Calculated properties

ordered ZrCuGe0.5Si0.5Sb [P-4m2, tetragonal] / r2SCAN / theoretical band gap 0.00 eV
Hf2LiN3 [P-3m1, trigonal] / HSE06 / formation enthalpy -1.69 eV/atom
Gd3MgO [R-3m, rhombohedral] / PBEsol / cell volume per atom 22.3 Å³/atom
Sc2Pd3Au4 [C2/m] / HSE06 / formation enthalpy -0.77 eV/atom